[PBEsol on r2SCAN+rVV10 geometries] V_O at the 180° (010) domain wall in orthorhombic Pca2_1 HfO2, with the tetragonal pattern reversed and the polar layers in register, which is locally Pbca, charge 0, defect at (0.25, 0.25, 0.25) of the non-polar parent's cell, 4-fold O site, one defect per 53 Å² of wall, wall moving with oxygen staying in its cation tetrahedron (remark: not checked against measurements): E_b (wall step through the defect, easier direction) = 1.939 eV, barrier to the wall stepping through the defect in the less favourable direction = 1.949 eV, overall barrier to wall passage through the defect, lower-barrier direction = 1.966 eV, E_a for domain-wall motion past the defect (overall, hard direction) = 1.971 eV, domain-wall propagation barrier in the absence of the defect, at equal wall area = 1.937 eV